DD-PBE0 on HSE06 geometries gives the lithium–tin complex (Li_{Ga}–Sn_{Ga}) in hexagonal GaN (charge 0, spin 1/2, about C1 symmetry, nucleus: N with 4 Ga at 1.95 Å, 2.99 Å from the atom with the most spin) an isotropic ¹⁴N hfcc of 3.70 MHz, a ¹⁴N anisotropic hyperfine constant b (A∥ = a + 2b) of 2.83 MHz, a CQ(¹⁴N) of 0.21 MHz and a Voronoi atomic spin population ρ of 0.050 electrons.